Computed values

Calculations on the reaction HI* → H* + I* on Mo(110) precovered with 1.7 PhEt per nm² (1.75 nm² cell, PhEt: ethylbenzene) with RPBE//rev-vdW-DF2 (remark: the search may have missed a lower arrangement of the layer; the clean surface was searched harder than the layer; the saddle is mainly another motion than the bond's breaking; the clean surface's cell may differ in width; the clean surface's value is doubtful) yield an energy of the transition state less that on the clean surface, both relative to the gas of 0.29 eV.
With r2SCAN+rVV10 on r2SCAN geometries, we obtain for interstitial Ni in amorphous Zr2Al2O7 (q = -1 e, Fermi level in mid-gap, arithmetic mean over the global-minimum sites of the cells) (remark: not checked against measurements; a learned potential made the glass; charge or spin leaves the guest in some cells) a solution energy (against bulk Ni) of 3.67 eV and a solution energy (against a free Ni atom) of -1.17 eV.
With rev-vdW-DF2, we obtain for an ordered monolayer of the phosphonic acid C11H23O3P (R-PO(OH)2 → RPO3H* + H*, R = undec-10-enyl, H* on a surface anion) on pristine (110) surface of rutile TiO2 (areal density 3.49 nm⁻², 2-molecule supercell) (remark: this kind of calculation missed its lab check; sensitive to the slab's thickness; such changes were mostly too negative; protons moved, so the layer isn't quite the equation's product) a change in work function on coating (the step in the vacuum level, with no band bending) of -1.28 eV.
With r2SCAN ΔSCF on r2SCAN+rVV10 geometries, we obtain for a C atom (bonded to H, 2 C and Ru; C-C 1.50 to 1.54 Å, C-Ru 2.15 Å; one of 2 alike) of intact adsorbed (benzene)(1,3-cyclohexadiene)ruthenium on uncovered (0001) face of cobalt (adsorbed at an areal density of 1.19/nm²) (remark: not checked against measurements; partly dissociated, with a bond stretched by over 18%) a core-level C 1s binding-energy shift (relative to C bonded to H, 2 C and Ru in gaseous Ru(C6H6)(chd), C-C 1.43 to 1.52 Å, C-Ru 2.16 Å, after adding the adsorbate-free surface's work function) of -0.38 eV, an initial-state part of the C 1s shift (relative to C bonded to H, 2 C and Ru in gaseous Ru(C6H6)(chd), C-C 1.43 to 1.52 Å, C-Ru 2.16 Å, after adding the adsorbate-free surface's work function) of 1.73 eV and a final-state (screening) part of the C 1s shift (relative to C bonded to H, 2 C and Ru in gaseous Ru(C6H6)(chd), C-C 1.43 to 1.52 Å, C-Ru 2.16 Å, after adding the adsorbate-free surface's work function) of -2.11 eV.
Calculations on a Cl-for-O substitution complexed with a Hf-for-Zr substitution in monoclinic ZrO2 [P21/c, No. 14] (charge 0, spin 1/2, on the O site with 3 Zr at a mean 2.09 Å, about C1 symmetry, nucleus: Zr with 7 O at 2.06 to 2.29 Å, 5.58 Å from the atom with the most spin) with r2SCAN on HSE06 geometries (remark: hardly checked against measurements for such a metal; much of the isotropic part may be the PAW potential's error; the isotropic part is numerically unsure by about 3 MHz; the orbital term is left out, and may be large; the isotropic part lacks core polarization; in a test radical the isotropic part was over 25% off the all-electron value) yield an isotropic ⁹¹Zr hyperfine coupling a of -5.05 MHz.
With PBEsol ΔSCF on r2SCAN geometries, we obtain for a La-for-Hf substitution complexed with a S-for-O substitution in monoclinic HfO2 [P21/c, No. 14] (charge -1, on the O site with 3 Hf at 2.04 to 2.14 Å, atom: O with 2 Hf at 1.97 to 2.09 Å and 1 La at 2.25 Å, 2.2 Å from the defect) (remark: such values missed their lab check) a core-level O 1s binding-energy shift (relative to the same site in the perfect crystal) of -0.52 eV and a core-level O 1s binding-energy shift (relative to the mean over O's sites in the perfect crystal) of -0.76 eV.
With DFT (r2SCAN), we obtain for a Zn atom (bonded to 4 O; 2.57 Å from the defect) at an O vacancy holding two H (charge +2; as one H on metal and a hydroxyl; the missing O was bonded to 2 Ga and 1 Zn; nearest metals Ga at 1.6 Å, Zn at 2.7 Å, Ga at 2.8 Å, Ga at 2.8 Å and Ga at 3.1 Å) in amorphous In-Ga-Zn oxide (In:Ga:Zn = 1:2:1) (remark: not checked against measurements; a learned potential made the glass; without the cell's charged background, about 0.2 eV higher per unit of positive charge; with the core hole its sign may differ) an initial-state Zn 1s binding-energy shift (relative to its element's mean in the defect-free film) of 0.15 eV and an initial-state Zn 1s binding-energy shift (relative to the same atom without the defect) of 0.06 eV.
With DFT (PBEsol), we obtain for the band of the C-H stretch of CH2 bonded to C and N (the higher in wavenumber of 2 such; 7 modes per cell) at the reacting site after the step O-H* + Hf(NEt2)4 → O-Hf(NEt2)3* + HNEt2 on OH-terminated α-cristobalite SiO2(101) with 4.9 single Si-OH groups per nm² (in-plane cell area of 1.6 nm²) (remark: the product may have lower forms) a mean length of the stretching bonds of 1.110 Å.
Calculations on an O atom (bonded to 4 In at 2.10 to 2.40 Å) in amorphous InGaZnO_x (In/Ga/Zn molar ratio 3/1/1) (defect-free, melt-quenched sample 6) with DFT (r2SCAN) (remark: such values missed their lab check; a learned potential made the glass) yield a quadrupole coupling C_Q of ¹⁷O of 1.96 MHz and a field-gradient asymmetry η of 0.87.
Calculations on the nearest metal to an H on metal at an O vacancy holding one H (charge -1; with two electrons trapped on metals) in amorphous gallium-zinc oxide (1:5 Ga:Zn) with HSE06 ΔSCF on r2SCAN geometries (remark: not checked against measurements; a learned potential made the glass; some sites may ionize in a larger cell; most sites are probably less stable than at charge +1) yield a scatter (1σ) of the core-level Ga 2p binding-energy shift (over 4 sites where that is Ga) of 0.38 eV.
With DFT (PBEsol), we obtain for a Pt monomer on Nb(100) (remark: the same calculation in r2SCAN+rVV10 missed its lab check on metal adatoms) an adsorption energy from the free atom (negative if bound) of -7.879 eV.
Calculations on the reaction OH* → H* + O* on Ru(10-15) precovered with 8.9 O per nm² (1.35 nm² cell) with rev-vdW-DF2 (remark: not checked against measurements; the layer rearranges into a higher form than its reference, and a lower one may exist; the search may have missed a lower arrangement of the layer) yield a reaction energy (each species adsorbed separately) of 0.63 eV.
With LDA on PBEsol geometries, we obtain for disorder due to antisite defects in Al3Ti [I4/mmm, No. 139] (D022 structure, Bragg-Williams order parameter 0.00 (1 = perfect order, 0 = random), initialized ferromagnetically) (remark: a cell changed shape, which a film might not allow; relaxed without spin) a density of states at the Fermi level of 0.65 states/(eV atom) and an energy above the perfect crystal of 0.218 eV/atom.
With HISS, we obtain for a Si-for-Al substitution complexed with the H interstitial in sapphire (Al2O3) (net spin moment: 1 μB for charge -1, 0 μB for charge -2, metastable defect configuration for charge -1) (remark: it has rearranged away from the named sites; such values missed their lab check) a relaxation energy (charge -1, from the geometry of charge -2) of 2.33 eV, a Huang Rhys factor (charge -1, from the geometry of charge -2) of 37, an effective phonon energy (charge -1, along the -1/-2 configuration coordinate) of 58 meV, a relaxation energy (charge -2, from the geometry of charge -1) of 2.35 eV, a Huang Rhys factor (charge -2, from the geometry of charge -1) of 34 and an effective phonon energy (charge -2, along the -1/-2 configuration coordinate) of 64 meV.
Calculations on gas-phase abstraction from SiH(CH3)3 by CH3 to form SiH(CH2)(CH3)2 and CH4 with r2SCAN-D4//ωB97X-D3(BJ) yield a reaction enthalpy at 298 K of -14.9 kJ/mol.
Calculations on an In atom (bonded to 5 O; to 6 O without the defect; 2.45 Å from the defect) at an O vacancy (charge 0; the missing O was bonded to 3 In and 1 Zn; nearest metals In at 2.0 Å, In at 2.1 Å, In at 2.5 Å, Zn at 2.8 Å and In at 3.0 Å) in amorphous indium-zinc oxide (2:1 In:Zn) with DFT (r2SCAN) (remark: such values missed their lab check, which had only other elements; a learned potential made the glass; it may ionize in a larger cell) yield a quadrupole coupling C_Q of ¹¹⁵In of 164 MHz and a field-gradient asymmetry η of 0.67.